Calculated properties

hexagonal TiKrCl3 [No. 194] / r2SCAN meta-GGA / formation energy -1.5 eV per atom
trigonal VReBr6 [No. 157] / r2SCAN+U+rVV10 / largest atomic moment 2.31 μB / magnetisation 0.00 T / lead of parallel spins over the best other order -138.7 meV per magnetic atom
Hg3AsS4F [P63mc] / r2SCAN meta-GGA / volume 25 Å³ per atom
monoclinic Si [No. 11] / r2SCAN meta-GGA / density 2.21 g/cm³ / energy above competing phases 58 meV/atom / cohesive energy 4.61 eV/atom [observed: Si (Fd-3m): cohesive energy = 4.63 eV per atom (0 K); Si (phase not stated): density = 2.33 g/cm³ (77 K)]